We ran r2SCAN+rVV10 on KNbCl6 (C2/c) and found that its volume is 25.9 Å³/atom. When Ca₂Mg₃Cd (#194) is calculated with DFT-r2SCAN, the nearest neighbours (Mg–Cd) is 3.04 Å and the nearest neighbours (Ca–Mg) is 3.54 Å. When MgHf₂Pt₉ (#123) is calculated with DFT-r2SCAN, the reflectance (450 nm) is 62 %, the reflectance (550 nm) is 61 %, the reflectance (633 nm) is 57 % and the reflectance (650 nm) is 56 %. When Cu2FeZr3S8 (R-3m) is calculated with DFT-r2SCAN, the mean Bader charge (Cu) is 0.62 e, the mean Bader charge (Fe) is 1.17 e, the mean Bader charge (Zr) is 2.16 e and the mean Bader charge (S) is -1.11 e.